At the DFT-PBEsol level, the (110) surface plane of tetragonal Ni5CuAl4 (P4/mmm) (thickness t = 6.1 Å) shows a DOS within ~0.2 eV of E_F of 0.593 states/eV per atom.
At the DFT (r2SCAN) level, Re substituting for Si in SiO2 (P6322) (1 in 12) (remark: doubtful) shows a maximum site-projected spin moment of 0.493 μ_B.
At the HISS level, the (10-10) surface plane of trigonal Ta4Nb5 (P-3m1) (thickness t = 16.1 Å) shows a WF of 3.82 eV.
At the MACE-MPA-0 (machine-learned potential) level, a Pd-for-Mn substitution (PdMn) in cubic MnCo2Sn (Fm-3m) (substituted fraction x = 1/8) shows a substitution energy of 0.54 eV.
According to DFT-PBEsol, tetragonal Rb4SSe (P4/mmm) has a formation energy per atom of -1.05 eV per atom.
According to MACE-MPA-0 (machine-learned potential), the (11-20) surface plane of trigonal Co2Ni7 (P-31m) (thickness t = 6.4 Å) has a surface energy γ of 2.58 J/m^2.
At the WC level, the (010) surface plane of monoclinic Mg2Cd3STe4 (Cm) (thickness t = 9.0 Å) shows an IP of 5.62 eV.
At the HSE12s level, the (010) surface plane of orthorhombic Mg3Zn9Al2 (Immm) (thickness t = 9.5 Å) shows a calculated E_g of 0.00 eV.
According to DFT (r2SCAN), orthorhombic Zn2HgS3 (Cmc21) has a formation energy per atom of -0.74 eV per atom.
At the DFT (LDA) level, a Se-for-Cl substitution (SeCl) in tetragonal Rb2GeCl4Br2 (I4/mmm) (substituted fraction x = 1/16) shows a substitution energy of 2.71 eV.
According to DFT (r2SCAN), the (11-20) surface plane of rhombohedral BaZn2Al (R3m) (thickness t = 4.3 Å) has a surface energy γ of 0.71 J/m^2.
At the hybrid DFT (HSE06) level, the (11-20) surface plane of hexagonal SrPdSb (P-6m2) (thickness t = 9.1 Å) shows a DOS within ~0.2 eV of E_F of 0.566 states/eV per atom.
At the r2SCAN+SOC level, tetragonal TaVMo (P4/nmm) shows a volume per atom of 15.6 Å³/atom.
According to MS-B86bl, Y3Co2 (P-3m1) has a DOS within ~0.2 eV of E_F of 0.638 states/eV per atom.
According to vdW-DF2, tetragonal WMoPt2 (P4/mmm) has a DOS within ~0.4 eV of E_F of 0.804 states/eV per atom.
At the DFT (r2SCAN) level, neutral Al on the Se site (AlSe) in tetragonal CuAlSe2 (P42/m) (supercell of 32 atoms) shows an average outward relaxation of the first-neighbor shell around the defect of -0.259 Å and a max. displacement of host atoms of 1.520 Å.
At the SCAN+rVV10 level, a Fe-for-Zn substitution (FeZn) (next to 4 Se) in trigonal Zn3SSe2 (P31m) (substituted fraction x = 1/18) shows a calculated largest spacing between adjacent energy levels near the Fermi level of 0.942 eV and a calculated HOMO-LUMO gap of 0.000 eV.
According to hybrid DFT (HSE06), tetragonal Ba2CoAgN (P4/mmm) has a DOS within ~0.4 eV of E_F of 0.406 states/eV per atom.
At the PBEsol+DMFT level, Sn substituting for Pt in L12 Fe3Pt (Pm-3m) (1 in 8) shows a max. long-lived d moment (PM state) of 1.871 μ_B and a maximum instantaneous local moment of a d shell of 2.440 μ_B.
At the DFT-PBEsol level, a neutral missing N atom (VN) (site 1 of 4) in orthorhombic Ga3AlN4 (Fmm2) (supercell of 32 atoms) (remark: doubtful: the moment doesn't fit the electron count, so bands are partly filled on this k-mesh) shows a total magnetization of the cell of 0.704 μ_B and a maximum site-projected spin moment of 0.069 μ_B.
According to hybrid DFT (HSE06), neutral Ni on the Ti site (NiTi) in rhombohedral Ti2Ni3Cu3 (R32) (supercell of 32 atoms) has a DOS within ~0.4 eV of E_F of 0.411 states/eV per atom.
At the v2-sregTM level, B substituting for C (site 1 of 4) in Hf7TiC8 (P4/mmm) (1 in 16) shows a DOS within ~0.4 eV of E_F of 0.171 states/eV per atom.
At the PET-MAD-S 1.6 (machine-learned potential) level, Zr2Rh2InGa (Amm2) shows an energy of mixing ΔE_mix (reference states: ZrRhGa and ZrRhIn, both in space group P-6m2) of 28.35 meV per atom.
At the PBEsol+DMFT level, MnIr2Co (I-4m2) shows a max. long-lived d moment (PM state) of 2.191 μ_B and a maximum instantaneous local moment of a d shell of 2.820 μ_B.